Calculated properties

According to HSE06, Pt₄V₃Ta (I4/mmm, #139) has a density of electronic states g(E) within roughly 0.4 eV on either side of the Fermi level of 0.459 states/eV per atom, a polycrystalline shear modulus in the Voigt-Reuss-Hill approximation of 156.7 GPa, a Hill-averaged Young's modulus of 393.8 GPa, a highest Gamma-point phonon wavenumber of the calculated cell of 255.2 1/cm, an excess enthalpy over a mechanical mixture of P4/mmm VPt and P4/mmm TaPt of -6.949 meV/atom and a Voigt-Reuss-Hill Poisson ratio ν_VRH of 0.257.
At the LDA level, Ta₂BaF₆ (P3̄1m, #162) shows an enthalpy of formation of -2.9 eV/atom.
According to TM, Ti₂LaKO₆ (C2/m, #12) has an enthalpy of formation of -3.0 eV/atom.
According to SCAN, TlLi₃ (Fm3̄m, #225) (at 4.5 GPa) has a density of electronic states g(E) within roughly 0.2 eV on either side of the Fermi level of 0.332 states/eV per atom and a mean Fermi velocity ⟨vF⟩ of 9.558 10⁵ m/s.
At the SOGGA level, BiFrCl₆ (R3̄, #148) shows a mean atomic volume of 31 Å³/atom.
According to MACE-MPA-0 (machine-learned potential), InB₃Sb₂As₂ (Amm2, #38) has an enthalpy of formation of 0.4 eV/atom.
According to r2SCAN+rVV10, VSi₂ (Fddd, #70) (-1% biaxial strain in the (100) plane) has a density of electronic states g(E) within roughly 0.2 eV on either side of the Fermi level of 0.432 states/eV per atom, an energy relative to the unstrained structure of 3.624 meV/atom and an avg. in-plane stress (+ = tension) of -4.819 GPa.
At the HSE06 level, Pt2Si (I4/mmm) (+5.4% shear strain between [110] and [001]) shows a calculated Eg of 0.0 eV.
At the PBEsol level, Ga₂ZnSiAs₄ (I4̄2m, #121) (remark: without LO-TO splitting) shows a top zone-centre optical mode of 379 1/cm.
At the PET-OMAD-S (machine-learned potential) level, PbCaS₂ (C2/m, #12) (remark: without LO-TO splitting) shows a top zone-centre optical mode of 255 1/cm.
According to PBEsol, Mo2PtRh (P4/mmm) (remark: without LO-TO splitting) has a top zone-centre optical mode of 211 1/cm.
According to r2SCAN, ordered BaMg₀.₅Cd₀.₅ZnSe₃ (C2/m, #12) (+1.6% biaxial strain in the (010) plane) has a lattice constant a of 14.28 Å, a b of 4.118 Å, a c-axis lattice parameter of 10.87 Å, a density ρ of 5.286 g/cm3, an average distance from each atom to its closest neighbor of 2.663 Å and a shortest Zn nearest-neighbour distance of 2.438 Å.